## a-InGaZnO (In:Ga:Zn = 2:1:1), O atom (bonded to 1 In and 2 Zn at 1.89 to 2.07 Å), quenched, defect-free, sample ID 7
r2SCAN meta-GGA results
remark: such values missed their lab check; a learned potential made the glass
¹⁷O QCC (C_Q): 2.76 MHz
asymmetry parameter η of the electric field gradient tensor: 0.74

## Ti(CH3CH(CH3)O)4 adsorbed on Si-terminated C54-TiSi2(111)
rev-vdW-DF2 results
remark: this method missed its lab check
adsorption energy ΔE_ads (exothermic negative): -1.83 eV
reaction energy to form it from solid titanium and gaseous CH4, H2O and H2: 2.41 eV

## asymmetric 48.6° grain boundary (2 -5 0)/(-14 -1 8) (Σ87) in CsCl-type RuAl
r2SCAN meta-GGA results
remark: not checked against measurements
excess energy of the grain boundary per unit area: 1.85 J/m²

## hydroxylated (-111) surface of monoclinic HfO2 with 2.3 terminal and 2.3 bridging OH groups per nm², C atom (bonded to H and 2 C; one of 2 alike) of intact adsorbed pyrrole, areal coverage of 0.76 per square nanometer
r2SCAN ΔSCF on r2SCAN+rVV10 geometries results
remark: its lab check passed, but had no case like this
C 1s binding energy (referenced to the vacuum level of the adsorbate-free surface, calibrated to one measured line): 289.36 eV

## Si0.5Ge0.5(100)-p(2×2) (clean, buckled dimers), one impact of a neutral 25 eV Ar atom, incident along the normal, on a line that passes 0.68 Å from Ge 4.4 Å below the top and 1.25 Å from Si 5.8 Å below the top, slab at 0 K
r2SCAN molecular dynamics results
remark: the slab is thin for this impact; one trajectory, not a mean
maximum penetration depth of Ar below the topmost surface atom (negative if above it): 3.00 Å

## Ge-O bond-breaking step in wet etching of GeO2 (modeled by the Ge(OH)2F-OGe(OH)3 cluster) by liquid water, in neat water with 3 additional explicit waters, associative route
r2SCAN-D4/SMD//B3LYP-D4 results
remark: this method missed its lab check; the change with temperature is unreliable
log10 of the per-bond transition state theory rate in s⁻¹ at 80 °C in pure H2O: 9.5
log10 of the per-bond transition state theory rate in s⁻¹ at 160 °C in pure H2O: 8.3

## an adatom of Bi on free-standing monolayer 1T-PtS2
r2SCAN+rVV10 results
remark: depends on the cell's size; not checked against measurements
binding energy of the free neutral atom to the sheet (positive if bound): 0.81 eV

## SrTiO3 (perovskite, 8 f.u. cell, 7 Sn in place of Ti), monodomain at 0 K and constant strain, one unstressed quasi-random configuration, SG P-1, pseudocubic lattice parameters a ≤ b ≤ c
DFT (PBEsol) results
remark: not checked against measurements; omits the quantum motion that keeps real SrTiO3 non-polar
relative permittivity εr in the a direction from the D–E chord between ±1 MV/cm: 22.9
field-induced polarization along a at 1 MV/cm: 1.94 μC cm⁻²
ESD at 1 MV/cm along a: 0.97 J/cm³

## gaseous BCl2(NSi2H6), NSi2H6: disilylamido
PBE0-D3(BJ) results
d_B-Cl (central atom-ligand bond): 1.765 Å
d_B-N (central atom-ligand bond): 1.401 Å
intrinsic atomic orbital partial charge on the central boron: 0.24 e
Bader partial charge on the B centre: 2.13 e

## the aqueous cleavage of the Si-O bond of Si(OH)2F-OSiH3 (a cluster model of SiO2) by water (helped by acetic acid), 3 further explicit waters, etchant at 1 mol/L, associative path
r2SCAN-D4/SMD//B3LYP-D4 results
remark: this method missed its lab check
ΔGRC relative to isolated reactants (T = 25 °C): 3.1 kJ/mol
Gibbs free energy change at 25 °C from the separated reactants to transition state 1 (Si-O bond-forming step): 35.6 kJ/mol
Gibbs free energy of the first intermediate (adduct) relative to the separated reactants at 25 °C: 27.4 kJ/mol
ΔG(TS2, 2 H transfers) vs. separated reactants at 25 °C: 35.5 kJ/mol
second-intermediate free energy referenced to the free reactants (adduct, 25 °C): 38.9 kJ/mol
Gibbs free energy change for forming the third intermediate (adduct) from the isolated reactants at 25 °C: 45.2 kJ/mol

## the gas-phase reaction [AlH2(OiPr)]2 → 2 AlH2(OiPr)
ωB97M(2)//PBE0-D3(BJ) results
remark: not checked against measurements
298 K dissociation enthalpy: 248.7 kJ/mol

## surface reaction MoOCl4(ads) + SiI3(ads) → MoOCl3(ads) + SiClI3(ads) on Si-terminated Mo3Si(110)
r2SCAN+rVV10//rev-vdW-DF2 results
remark: the same calculation in rev-vdW-DF2 missed its lab check
activation barrier with respect to the separately adsorbed reactants: 1.28 eV

## surface reaction Ru(CH2CHCHCH2)_ads → Ru(CH2CHCHCH)_ads + H_ads on Ru(0001) with 11.8 × 10¹⁴ cm⁻² of preadsorbed O, simulation cell of 1.02 nm² in the surface plane
optB88-vdW//rev-vdW-DF2 results
remark: the same calculation in rev-vdW-DF2 missed its lab check on clean surfaces' barriers; the barrier may be too high, as the path starts above the reactants' lowest state; it binds differently on the clean surface
transition-state energy relative to that on the clean surface, both referenced to the gas phase: 1.70 eV

## isolated neutral P–Ag atom pair, lowest state found, V(r)/(Z_1Z_2e²/4πε_0r)
scalar-relativistic r2SCAN results
remark: not checked against measurements
screening function φ(0.6 Å): 0.0442
screening function φ(0.7 Å): 0.0316
screening function φ(0.8 Å): 0.0223
screening function φ(0.9 Å): 0.0151
screening function φ(1 Å): 0.0103
screening function φ(1.1 Å): 0.00699

## Cu in Fm-3m, adsorbed atomic S on the (111) surface, unreconstructed, with the B step (close-packed, with a triangular microfacet), on the vicinal (332) surface with terraces 11.7 Å wide, one S per 7.6 Å of step, with S in the terrace's middle, in an hcp hollow, bonded to 3 Cu of the terrace
DFT (PBEsol) results
remark: not checked against measurements
relative energy ΔE with respect to the most favorable terrace site: 0.02 eV

## Ga2O3 (gallium oxide) in C2/m, #12, β-gallia structure, lattice parameters b < c < a, monoclinic angle 104°, uniaxially strained normal to the (100) plane, laterally clamped
r2SCAN meta-GGA results
effective elastic modulus of the slowest sound wave at tensile strain ε = 6%: 33.8 GPa
effective elastic modulus of the slowest sound wave at tensile strain ε = 7.5%: 32.3 GPa